{"formula": "PbFCl-type LaSF(0 0 1) slab", "case": "terminated by S over La, from the bulk band edges", "xc": "r²SCAN", "electron affinity [eV]": 4.70}